First-principles data

Crystal & Case & Theory & Remark & Result \\
\hline
thermal ALD of Ni2Si on Ni-terminated δ-Ni2Si(100) (axes b < a < c) from Ni(Me-amd)2, then SiH3N(CH3)2 & doses: 10 Pa for 2 s then 100 Pa for 10 s, with 5 s purges, Me-amd: N,N'-dimethylacetamidinate & a mean-field microkinetic model on r²SCAN+rVV10//rev-vdW-DF2 (worse than guessing on published processes) & this model missed its lab check; growth from the precursor alone may be false; the precursor already loosens a ligand as it lands; the model has no sink for the precursor's carbon, so any that stays limits growth; saturation is unsure, as dense layers rebuild the surface; unlimited, CVD-like growth from an endless supply of gas, off the film's composition, with solid C favoured & net number of Ni atoms deposited per unit area per cycle at 100 °C 58 atoms/nm²; net number of Si atoms deposited per unit area per cycle at 100 °C 120 atoms/nm²; net number of Ni atoms deposited per unit area per cycle at 200 °C 15000 atoms/nm²; net number of Si atoms deposited per unit area per cycle at 200 °C 31000 atoms/nm²; net number of Ni atoms deposited per unit area per cycle at 300 °C 130000 atoms/nm²; net number of Si atoms deposited per unit area per cycle at 300 °C 260000 atoms/nm² \\
three-pulse thermal ALD process for NiSi with Ni(CH$_{2}$CHCH$_{2}$)$_{2}$ first, SiHCl$_{3}$ second and H$_{2}$ third on Ni- and Si-co-terminated NiSi(111) & doses: 10 Pa for 2 s then 100 Pa for 10 s then 100 Pa for 10 s, with 5 s purges & a mean-field microkinetic model on RPBE//rev-vdW-DF2 (worse than guessing on published processes) & this model missed its lab check; growth from the precursor alone may be false; the model has no sink for the precursor's carbon, so any that stays limits growth; self-limited growth, off the film's composition & net number of Ni atoms deposited per unit area per cycle at 300 °C 3.4 atoms/nm²; net number of Si atoms deposited per unit area per cycle at 300 °C 0.00 atoms/nm² \\
thermally activated (plasma-free) ALD of NiSi$_{2}$ on NiSi$_{2}$(111) with Si termination, exposures in the order Ni(CH$_{2}$CHCH$_{2}$)$_{2}$, SiH$_{4}$, H$_{2}$ & doses: 10 Pa for 2 s then 100 Pa for 10 s then 100 Pa for 10 s, with 5 s purges & a mean-field microkinetic model on optB88-vdW//rev-vdW-DF2 (worse than guessing on published processes) & this model missed its lab check; growth from the precursor alone may be false; the model has no sink for the precursor's carbon, so any that stays limits growth; saturation is unsure, as dense layers rebuild the surface; no growth of NiSi2, with solid C favoured; that may be false, as this functional puts deposition too far uphill; not yet steady & net number of Ni atoms deposited per unit area per cycle at 100 °C 0.00 atoms/nm²; net number of Si atoms deposited per unit area per cycle at 100 °C 0.00 atoms/nm² \\